{"formula": "Hf3ZrC2N2", "sg": "R3m", "case": "(11-20) surface, 6.5 Å film", "xc": "r2SCAN+SOC", "D(E) averaged from about 0.2 eV below to about 0.2 eV above E_F [states/eV per atom]": 0.491}
{"formula": "PbFe₂SnO₆(010) surface", "sg": "Pmn2₁, No. 31", "case": "11.0 Å film", "xc": "GGA-PBEsol", "remark": "not the ground state", "D(E) averaged from about 0.2 eV below to about 0.2 eV above E_F [states/eV per atom]": 0.527, "electron spin polarization in an energy window around E_F [%]": -63.07, "largest local magnetic moment (spin contribution) [μB]": 2.954}
{"formula": "Ni₂VP₃(010) surface", "sg": "Pmc2₁, No. 26", "case": "8.6 Å film", "xc": "r²SCAN", "D(E) averaged from about 0.2 eV below to about 0.2 eV above E_F [states/eV per atom]": 0.478, "electron spin polarization in an energy window around E_F [%]": -4.85, "largest local magnetic moment (spin contribution) [μB]": 1.443}
{"formula": "Ag₂CuInS₄(100) surface", "sg": "I4̄, No. 82", "case": "11.2 Å film", "xc": "HSE", "D(E) averaged from about 0.2 eV below to about 0.2 eV above E_F [states/eV per atom]": 0.301}